ordered Ge<sub>0.5</sub>Sn<sub>0.5</sub>O<sub>2</sub>(010) surface in Cmmm, 9.8 Å slab | DFT-PBE | VBM depth below vacuum 7.12 eV